First-principles data

## BaCu2As2 (I4/mmm)
r2SCAN meta-GGA results
volumetric mass density: 6.61 g/cm^3
energy relative to competing phases: 7 meV atom⁻¹
cohesion energy: 3.73 eV/atom
electronic DOS g(EF): 0.48 per eV per atom

## Eu2FeO4 (I4/mmm)
r2SCAN+rVV10 results
volumetric mass density: 7.97 g/cm^3
cohesion energy: 5.80 eV/atom
electronic DOS g(EF): 1.06 per eV per atom

## CsNaBa2U2O9 (P-3m1)
r2SCAN meta-GGA results
volumetric mass density: 6.99 g/cm^3
energy relative to competing phases: 43 meV atom⁻¹
cohesion energy: 5.90 eV/atom

## MnPd2F6 (Pnnm)
r2SCAN+U results
volumetric mass density: 5.13 g/cm^3
energy relative to competing phases: 10 meV atom⁻¹

## LaGdAl4 (F-43m)
r2SCAN meta-GGA results
volumetric mass density: 5.21 g/cm^3
energy relative to competing phases: 21 meV atom⁻¹
cohesion energy: 4.25 eV/atom
electronic DOS g(EF): 0.44 per eV per atom

## Fe4AlSi3 (R3)
DFT (PBEsol) results
volumetric mass density: 6.35 g/cm^3
electronic DOS g(EF): 0.89 per eV per atom

## CsCuO2 (Cmcm), no spin
r2SCAN meta-GGA results
volumetric mass density: 4.33 g/cm^3
cohesion energy: 3.71 eV/atom

## VS2Cl2 (C2/m)
DFT (PBE) results
volumetric mass density: 2.47 g/cm^3
energy relative to competing phases: 33 meV atom⁻¹
cohesion energy: 3.73 eV/atom